{"formula": "a-SiO2/a-InGaZnO4 interface with a nearby oxygen vacancy", "case": "0.1 Å from interface 2 on the amorphous SiO2 side", "xc": "TASK", "remark": "one site in one model; a nearby site is lower; a lower state of another sort isn't counted; the same calculation in HSE06 missed its lab check", "E(+2/0) − EV, with EV of amorphous InGaZnO4 [eV]": 1.02}